DFT results

WF6 adsorbed on GaAs(100)-(2×2), ending in As dimers with one H each, coverage 0.78 per nm², intact
functional: r²SCAN+rVV10
shortest bond from adsorbate W to surface As: 2.78 Å
largest Δr(W–F) upon adsorption: 0.064 Å